Computed values

Q: What does r2SCAN+rVV10 give for an isolated slab with 8 metal-atom layers built from bulk P21/c ZrO2 in the (011) orientation (with 3 adsorbed HCl per face in a 38 Å² surface unit cell) (remark: not checked against measurements; sensitive to the arrangement of H; the k-mesh can miss a band edge)?
A: The ionisation energy I (mean of top and bottom faces) is 7.26 eV, the mean electron affinity of the two faces is 3.76 eV and the computed E_gap (counting any surface states) is 3.50 eV.

Q: What does LAK ΔSCF on r2SCAN geometries give for a Zn atom (with a share of the trapped electrons; neighbours O at 1.90 and 1.94 Å; nearest metal In at 2.61 Å; 2.83 Å from the defect) at an O vacancy holding one H (charge -1; as H on metal; the missing O was bonded to 1 Ga and 2 Zn; nearest metals Ga at 1.6 Å, Zn at 2.4 Å, Zn at 2.8 Å, Zn at 3.3 Å and Ga at 3.3 Å) in underdense amorphous InGaZnO4 of density 5.53 g/cm³ (remark: not checked against measurements; a learned potential made the glass; metals trap two of the electrons, and in HSE06 such forms are almost never as stable as charge +1; without the cell's charged background, about 0.2 eV higher per unit of positive charge)?
A: The Zn 2p BE shift vs. mean Zn BE of the defect-free film is 0.39 eV.

Q: What does ωB97X-D3(BJ) give for gaseous GeMe2Cl⁻ (singlet, anion of: chlorodimethylgermanium)?
A: The ZPVE is 1.973 eV.

Q: What does rev-vdW-DF2//r2SCAN+rVV10 give for the reaction Al* + 3 F* + SiH4(g) → Al vacancy + AlHF2(g) + SiH3F(g) at a top Al atom (originally bonded to 5 F) on alpha-AlF3(11-20) (1.39 nm^2 surface supercell) (remark: r2SCAN+rVV10 missed its lab check on which materials etch)?
A: The overall reaction energy per removed atom is 3.94 eV.

Task: estimate the ωB97M-V//ωB97X-D3(BJ) result for the gas-phase dissociative ionization e⁻ + Ta(OH)3 → Ta(OH)2 + OH⁺ + 2 e⁻ (remark: not checked against measurements; a ground state's spin is unsure).
Answer: thermodynamic threshold energy at 0 K 18.20 eV

Q: What does RPBE on r2SCAN+rVV10 geometries give for single K atom on freestanding 1T-PtSe2 monolayer with two Se vacancies at nearest sites on opposite faces (remark: the same calculation in r2SCAN+rVV10 missed its lab check)?
A: The Eb at the lowest-energy site, relative to the free atom (positive = bound) is 2.43 eV, the ΔETS for atom permeation, referenced to the gas-phase atom is 0.29 eV, the energy at the most stable site relative to an adatom on the pristine sheet is -0.99 eV and the energy at the top of the pass-through path measured from the adatom state on the pristine monolayer is 1.73 eV.

Q: What does ωB97M-V//ωB97X-D3(BJ) give for the gas-phase dissociative ionization e⁻ + nBuSH → CH3CH2CH2CH2S + H⁺ + 2 e⁻ (parent molecule: 1-butanethiol) (remark: not checked against measurements)?
A: The thermodynamic threshold energy at 0 K is 17.12 eV.

Task: estimate the r²SCAN result for a free-standing 0.7 nm thick (10-10) film of Ru (P63/mmc) (6 atomic layers, both faces Ru-terminated and cut 0.78 Å above the next layer, with 8.7 H atoms/nm² adsorbed in an ordered layer on the top face) (remark: magnetic here, unlike the bulk, perhaps spuriously; functionals differ widely on its moments).
Answer: electronic density of states D(EF) per atom of the conducting material 0.977 states/(eV atom)

Q: What does harmonic transition-state theory on RPBE//rev-vdW-DF2 give for the reaction Al(dmap)Cl* → Al(dmap)* + Cl* on Al/Ni-terminated NiAl(110) (dmap: 1-dimethylamino-2-propoxide) (remark: a lower minimum than the products' lies just after the saddle)?
A: The common logarithm of the rate constant of the back reaction in s⁻¹ per site, at 300 °C and unit coverages is 12.3.

Q: What does RPBE give for Ca2MgPt2 (Immm) (remark: not checked against measurements)?
A: The ballistic-limit conductance per cross-sectional area, current crossing the (111) plane is 0.520 ×10¹⁵ S/m² and the ballistic conductance per area, mean over all planes is 0.492 ×10¹⁵ S/m².

Task: estimate the ωB97M-V//r2SCAN+rVV10 result for the etch step *GaCl2 + *N + HF(g) + H2O(g) → *GaCl2-F + *N-H + H2O(g) (HF splitting its H-F bond over GaCl2 and N, with H2O as the proton's relay) on GaN(0001), with three Cl for every four top Ga atoms (1.05 nm² cell) (remark: not checked against measurements; a higher saddle may lie on the way; other bonds change too; the polar slab has an unscreened field; the saddle covers only a later part of the step).
Answer: energy barrier from the adsorbed state 2.46 eV and ΔETS (relative to the separated reactants) 0.89 eV

Task: estimate the HSE06 + Boltzmann transport with a constant mean free path result for TeZr3 (I-4, No. 82) (r2SCAN-relaxed structure) (remark: the same calculation in r2SCAN missed its lab check).
Answer: single-band carrier concentration at 295 K from the absolute value of the mean RH 1.89 ×10²² cm⁻³ and Hall mobility per nanometre of carrier mean free path (T = 295 K) 0.694 cm²/Vs

Q: What does RPBE//r2SCAN+rVV10 give for the reaction Sc(OCH3)* + 2 F* → Sc vacancy + ScF2(OCH3)(g) at a top Sc atom (originally bonded to 5 F) on 5-coordinated surface site of ScF3 (100) (1.62 nm^2 surface supercell) (remark: not checked against measurements; the vacancy's form may be peculiar to r2SCAN+rVV10)?
A: The ΔE_des of the etch product is 4.49 eV.

Q: What does rev-vdW-DF2//r2SCAN+rVV10 give for the reaction C5H7O2* + H2O → Hacac + OH* at a full inhibitor layer of acetylacetone (enol) (bound by Hacac → C5H7O2* + ½ H2; 3.3 per nm²) on clean molybdenum (110) surface (simulation cell cross-section 1.54 nm²) (remark: r2SCAN+rVV10 missed its lab check on layers' densities and losses; the reference surface relaxed to a lower form)?
A: The ΔE, separated reactants → adsorbed products is 0.19 eV, the reaction energy from the separated reactants to the separated products is 1.56 eV, the reaction energy from the separated reactants to the separated products, with the surface annealed is 0.84 eV and the energy of desorption of the volatile product is 1.37 eV.

Task: estimate the r2SCAN with HSE06 band edges result for Cu on Hf's site in HfO2 (Pca21) (remark: less sure for a partly filled d or f shell; the host's gap may be too narrow; this method missed its lab check).
Answer: E(-/+) - E_VBM 1.03 eV, E_CBM - E(-/+) 5.06 eV, E(2-/-) - E_VBM 1.94 eV, E_CBM - E(2-/-) 4.14 eV, E(3-/2-) - E_VBM 3.85 eV and E_CBM - E(3-/2-) 2.24 eV

Task: estimate the GGA-PBEsol result for Al2CoY (Cmcm, No. 63) (at the r2SCAN equilibrium geometry, lattice constants ordered a < c < b).
Answer: ballistic-limit conductance per cross-sectional area, current crossing the (111) plane 0.617 ×10¹⁵ S/m²